DFT results

| Compound | Functional | Remark | Result |
|---|---|---|---|
| the (21-31) twin boundary in WC-type WC | RPBE | not checked against measurements | work of separation 4.18 J/m² |
| the reaction Zn(C2H5)* → Zn* + C2H5* on Cu(111) | r2SCAN+rVV10//rev-vdW-DF2 | the same calculation in rev-vdW-DF2 missed its lab check | activation barrier from the adsorbed reactant 0.90 eV |